Calculated properties

With r²SCAN, we obtain for KTaB2O6 (space group Cm, #8) a net magnetic moment of 0.00 μB/atom. Calculations on Mn3Pd2F10 (space group Pbcn, #60) with r2SCAN+U yield a net magnetic moment of 0.00 μB/atom. Calculations on Pd2InGa (space group P21, #4) with r²SCAN yield a net magnetic moment of 0.00 μB/atom. With r²SCAN, we obtain for Be2Al3B4 (space group P-3m1, #164) a net magnetic moment of 0.00 μB/atom. With GGA-PBE, we obtain for CsBaCl3 (space group P213, #198) a net magnetic moment of 0.00 μB/atom. Calculations on Rb2NiBr5 (space group P4/mmm) with r2SCAN+rVV10 yield a net magnetic moment of 0.00 μB/atom. With r²SCAN, we obtain for YbAsO4 (space group I41/amd, #141) a net magnetic moment of 0.00 μB/atom. With r²SCAN, we obtain for KLuF4 (space group Pmn21, #31) a net magnetic moment of 0.00 μB/atom. With r²SCAN, we obtain for LiOsSn4 (space group I4/mcm) a net magnetic moment of 0.00 μB/atom. With r2SCAN+rVV10, we obtain for Cs2TiF6 (space group P-3m1, #164) a net magnetic moment of 0.00 μB/atom. With r²SCAN, we obtain for Ca2CoNi2Rh (space group C2/m, #12) a net magnetic moment of 0.37 μB/atom. With r²SCAN, we obtain for Ta7Ni6 (space group R-3m, #166) a net magnetic moment of 0.00 μB/atom.